Calculated properties

V-W compound VW₈ (space group #139)
functional: PET-OMat-S (machine-learned potential)
elastic modulus C44: 119.5 GPa
Hill-averaged Poisson ratio: 0.303
longitudinal sound speed in the polycrystalline material: 5.060 km s⁻¹
S-wave velocity of the polycrystalline material: 2.688 km s⁻¹
Debye temperature from elastic constants: 355.9 K

Zr₄CN₃ (space group #123), C-site Ge (GeC), 1 of 4 replaced
functional: r2SCAN+D3(BJ)
substitution energy: 4.1 eV

potassium silver fluoride (KAgF₅) (space group #12), (100)-oriented surface, 4.2 Å thick layer
functional: r2SCAN+D3(BJ)
electronic density of states near the Fermi level (within about 0.2 eV): 0.068 states/eV per atom

indium gallium arsenide (In₃GaAs₄) (space group #38), In-site Ge (GeIn) (site 2 of 4), 1 of 12 replaced
functional: HSE06
remark: doubtful: it includes the strain energy of another functional's geometry
substitution energy: 1.4 eV